First-principles data

We ran rev-vdW-DF2 on the Pd₂Ta(010) surface (Immm, #71) (thickness t = 5.8 Å) and found that its density of states within about 0.2 eV of the Fermi energy is 1.082 states/eV per atom.
We ran HISS on the (110) surface of TiTa2Nb2 (C2/m) (13.0 Å film) (remark: doubtful: it includes the strain energy of another functional's geometry) and found that its surface energy per unit area is 2.7 J/m2.